First-principles data

AgCd2AlO4 (space group I-42m)
functional: r2SCAN+rVV10
formation energy per atom: -1.65 eV/atom

CaC6 (space group P63/mmc, #194)
functional: HISS
N(E) within ~0.4 eV of E_F: 0.171 states/eV per atom